DFT results

Q: What does ωB97X-D3(BJ) give for gaseous Ru(OH)4⁺ (doublet, cation of: tetrahydroxoruthenium)?
A: The zero-point energy EZP is 1.562 eV.

Task: estimate the ωB97X-D3(BJ) result for gaseous AlF(NH2) (name: amidofluoroaluminium).
Answer: zero-point energy EZP 0.748 eV, smallest harmonic wavenumber 214 cm⁻¹ and maximum harmonic wavenumber ν̃_max 3701 cm⁻¹

Task: estimate the ωB97X-D3(BJ) result for gaseous Zr(OEt)4⁺ (doublet, cation of: tetraethoxozirconium).
Answer: zero-point energy EZP 7.604 eV

Q: What does ωB97X-D3(BJ) give for gaseous GaF2I (name: difluoroiodogallium)?
A: The zero-point energy EZP is 0.135 eV.

Task: estimate the ωB97X-D3(BJ) result for gaseous SO2Br2 (name: dibromodioxosulfur).
Answer: zero-point energy EZP 0.318 eV, smallest harmonic wavenumber 136 cm⁻¹ and maximum harmonic wavenumber ν̃_max 1470 cm⁻¹

Task: estimate the ωB97X-D3(BJ) result for gaseous SrF2 (name: strontium difluoride).
Answer: zero-point energy EZP 0.063 eV

Task: estimate the ωB97X-D3(BJ) result for gaseous MgH(OEt)⁻ (doublet, anion of: ethoxohydridomagnesium).
Answer: zero-point energy EZP 1.991 eV

Q: What does ωB97X-D3(BJ) give for gaseous V(NMe2)2⁺ (triplet, cation of: bis(dimethylamido)vanadium)?
A: The zero-point energy EZP is 4.475 eV.

Q: What does ωB97X-D3(BJ) give for gaseous LaCl3(NCMe)⁻ (doublet, anion of: (acetonitrile)trichlorolanthanum)?
A: The zero-point energy EZP is 1.283 eV.

Task: estimate the ωB97X-D3(BJ) result for gaseous Sn(O)H (name: hydridooxotin).
Answer: zero-point energy EZP 0.168 eV

Task: estimate the ωB97X-D3(BJ) result for gaseous XeF3⁺ (singlet, cation of: xenon trifluoride).
Answer: zero-point energy EZP 0.176 eV

Q: What does ωB97X-D3(BJ) give for gaseous Nb(SH)3⁺ (doublet, cation of: tris(sulfanyl)niobium)?
A: The zero-point energy EZP is 0.741 eV, the smallest harmonic wavenumber is 74 cm⁻¹ and the maximum harmonic wavenumber ν̃_max is 2709 cm⁻¹.